Simulation summary

F-terminated m-ZrO2(-111) (18.0 F nm⁻²), reaction Zr(dmae)2* + F* + Hdmae(g) → Zr(dmae)3* + HF(g) (dmae = 2-dimethylaminoethoxide) at a top Zr atom (originally bonded to 6 F; already out on the surface, 6.4 Å from its lattice site), on a reconstructed surface, cell area 1.33 nm² by r2SCAN+rVV10 (remark: not checked against measurements; crowded by its periodic images; includes a rearrangement of the surface; the surface has many rebuilt forms, and lower ones may exist; the surface is metastable, as it has a lower form) -> reaction energy of the ligand's uptake 0.18 eV
CrF3(01-12) at its fivefold site, reaction Cr* + F* + CH4(g) → Cr(CH3)* + HF(g) at a top Cr atom (originally bonded to 5 F), 1.27 nm² cell by HSE06-D3(BJ)//r2SCAN+rVV10 (remark: not checked against measurements) -> reaction energy of the ligand's uptake 1.91 eV
W(110) with an adatom, reaction W(CO)3* + CO(g) → W(CO)4* at the added W atom (originally bonded to 4 W), 1.77 nm² cell by RPBE//r2SCAN+rVV10 (remark: not checked against measurements; a state may be metastable) -> reaction energy of the ligand's uptake -1.38 eV
InF3(01-12), reaction In* + F* + iPrOH(g) → In(OiPr)* + HF(g) at a top In atom (originally bonded to 6 F), 1.17 nm² cell by HSE06-D3(BJ)//r2SCAN+rVV10 (remark: not checked against measurements) -> reaction energy of the ligand's uptake -0.13 eV
CaF2(111), reaction CaI* + F* + SiI4(g) → CaI2* + SiFI3(g) at a top Ca atom (originally bonded to 7 F), 1.52 nm² cell by ωB97M-V//r2SCAN+rVV10 (remark: not checked against measurements; a state may be metastable) -> reaction energy of the ligand's uptake -0.60 eV
fluorinated bixbyite In2O3(111), with 3.4 F per nm², reaction In* + F* + Htfac(g) → In(tfac)* + HF(g) (tfac = trifluoroacetylacetonate) at a top In atom (originally bonded to 3 O and 3 F), 1.78 nm² cell by r2SCAN+rVV10 (remark: not checked against measurements; a state may be metastable) -> reaction energy of the ligand's uptake -0.26 eV
(111) face of β-PbF2, reaction Pb(Me2amd)* + F* + H(Me2amd)(g) → Pb(Me2amd)2* + HF(g) (Me2amd = N,N'-dimethylacetamidinate) at a top Pb atom (originally bonded to 7 F), 1.35 nm^2 surface supercell by RPBE//r2SCAN+rVV10 (remark: not checked against measurements; may include a rearrangement of the surface) -> reaction energy of the ligand's uptake 1.52 eV
non-crystalline ZrF4, reaction ZrBr* + F* + HBr(g) → ZrBr2* + HF(g) at a top Zr atom (originally bonded to 6 F), 1.39 nm^2 surface supercell by HSE06-D3(BJ)//r2SCAN+rVV10 (remark: not checked against measurements; one site of one small amorphous model) -> reaction energy of the ligand's uptake 0.44 eV
(111)-oriented BaF2 surface, reaction Ba(NMe2)* + F* + HNMe2(g) → Ba(NMe2)2* + HF(g) at a top Ba atom (originally bonded to 7 F), 1.48 nm^2 surface supercell by RPBE//r2SCAN+rVV10 (remark: not checked against measurements) -> reaction energy of the ligand's uptake 2.65 eV
(001)-oriented SnF4 surface, reaction Sn* + CH3CN(g) → Sn(CH3CN)* at a top Sn atom (originally bonded to 6 F), 1.65 nm^2 surface supercell by RPBE//r2SCAN+rVV10 (remark: not checked against measurements) -> reaction energy of the ligand's uptake -0.70 eV
fluorinated α-Al2O3(0001), with 10.2 F per nm², reaction Al* + F* + H2O(g) → Al(OH)* + HF(g) at a top Al atom (originally bonded to 3 F and 3 O), in a rebuilt form of the surface, 1.37 nm² cell by ωB97M-V//r2SCAN+rVV10 (remark: not checked against measurements; the surface has many rebuilt forms, and lower ones may exist) -> reaction energy of the ligand's uptake -0.21 eV
bare bixbyite Y2O3(111), reaction YCl3* + TMEDA(g) → YCl3(TMEDA)* (TMEDA = tetramethylethylenediamine) at a top Y atom (originally bonded to 5 O), 1.94 nm² cell by ωB97M-V//r2SCAN+rVV10 (remark: not checked against measurements; a state may be metastable) -> reaction energy of the ligand's uptake -1.04 eV